DFT-r2SCAN predicts that Ag1 Pd2 W1 (P4/mmm) has a permittivity at 633 nm (ε1) of -6.0 and a permittivity at 633 nm (ε2) of 20.
DFT-r2SCAN gives V3Zn3N (Fd-3m) a permittivity at 633 nm (ε1) of 1.6 and a permittivity at 633 nm (ε2) of 18.
DFT-r2SCAN predicts that Au5 Ga1 In2 (P1) has a permittivity at 633 nm (ε1) of -22 and a permittivity at 633 nm (ε2) of 22.
DFT-r2SCAN predicts that Rh2PtZn (I-4m2) has a permittivity at 633 nm (ε1) of -4.5 and a permittivity at 633 nm (ε2) of 36.
DFT-r2SCAN gives In3 Sr2 (Fdd2) a permittivity at 633 nm (ε1) of -9.1 and a permittivity at 633 nm (ε2) of 19.
DFT-r2SCAN gives Ba1 Ce1 Cu1 S4 (P2_1/m) a permittivity at 633 nm (ε1) of 1.7 and a permittivity at 633 nm (ε2) of 4.9.
DFT-r2SCAN gives Ga1 In1 Mg2 Sc2 (P-6m2) a permittivity at 633 nm (ε1) of -3.0 and a permittivity at 633 nm (ε2) of 15.
DFT-r2SCAN gives Al2 Co3 Zr1 (P4/mmm) a permittivity at 633 nm (ε1) of 2.9 and a permittivity at 633 nm (ε2) of 20.
DFT-r2SCAN predicts that La2Pd5Ge (I4mm) has a permittivity at 633 nm (ε1) of 1.5 and a permittivity at 633 nm (ε2) of 18.
DFT-r2SCAN gives Al1 In1 V4 (P4/mmm) a permittivity at 633 nm (ε1) of 13 and a permittivity at 633 nm (ε2) of 24.
DFT-r2SCAN gives Au5 Mg1 Sc4 (P4/mmm) a permittivity at 633 nm (ε1) of -5.8 and a permittivity at 633 nm (ε2) of 9.1.
DFT-r2SCAN gives Al1 Si1 Ta6 (Pm-3) a permittivity at 633 nm (ε1) of 1.1 and a permittivity at 633 nm (ε2) of 24.
r2SCAN+rVV10 predicts that Rb2Hg2Bi (Immm) has a permittivity at 633 nm (ε1) of 10 and a permittivity at 633 nm (ε2) of 19.
DFT-r2SCAN predicts that Mg1 P2 Rh5 Sc1 (P4/mmm) has a permittivity at 633 nm (ε1) of -9.7 and a permittivity at 633 nm (ε2) of 25.
DFT-r2SCAN predicts that La2CuAu2 (C2/m) has a permittivity at 633 nm (ε1) of -8.7 and a permittivity at 633 nm (ε2) of 12.
DFT-r2SCAN predicts that Au1 Pd3 Sn2 (P-3m1) has a permittivity at 633 nm (ε1) of -7.1 and a permittivity at 633 nm (ε2) of 12.